Calculations on W substituted on the Sc site at the Al3Sc (L1₂) Σ11 (113)[1-10] symmetric tilt boundary (0.9 solute atoms/nm²) with RPBE (remark: not checked against measurements) yield an E_seg (best site, relative to the matching site in bulk Al3Sc, negative if bound) of -0.80 eV.